Within optB88-vdW//rev-vdW-DF2, the reaction Ru(chd)(CO)3* + O* → Ru(cyclo[CH2CHCHCHCHCH])(CO)3* + OH* on Ru(10-11) (chd: 1,3-cyclohexadiene) (remark: this method puts whole depositions too far uphill) is found to have a reaction energy with each species adsorbed separately of 0.10 eV.

the reaction MoO(OH)* → MoO* + OH* on Mo(111) was studied in RPBE//rev-vdW-DF2 (remark: this method puts whole depositions too far uphill), where its reaction energy with each species adsorbed separately equals 0.24 eV.